BaCdOPo in P6₃mc by r²SCAN+D3(BJ)-ATM (remark: doubtful: it includes the strain energy of another functional's geometry) -> formation energy -1.6 eV per atom
TaWCN in Pmn2₁ by r2SCAN meta-GGA -> formation energy -0.5 eV per atom
YHfSb in P4/nmm by GGA-PBEsol -> formation energy -0.8 eV per atom
TaPtCuAl in F-43m by DFT-LDA -> formation energy -0.4 eV per atom
L11 PdAg in R3̄m by BEEF-vdW -> formation energy -0.1 eV per atom
ordered In₀.₅Al₀.₂₅Ga₀.₂₅Te in I4̄2m by BEEF-vdW -> formation energy -0.4 eV per atom
BaAlBO3F2 in P63/m by GGA-PBEsol -> formation energy -3.2 eV per atom
Al₅N₄P in I4̄m2 by HSE06 hybrid DFT -> formation energy -1.1 eV per atom
W₂Al in I4/mcm by GGA-PBEsol -> formation energy 0.2 eV per atom
Zr5Al in Cmmm by AM05 (remark: doubtful: it includes the strain energy of another functional's geometry) -> formation energy -0.2 eV per atom
Nb₃C₂ in P4/mbm by optB88-vdW (remark: doubtful: it includes the strain energy of another functional's geometry) -> formation energy -0.2 eV per atom
ordered BaRhSi₁.₅Ge₁.₅ in C2 by BEEF-vdW -> formation energy -0.5 eV per atom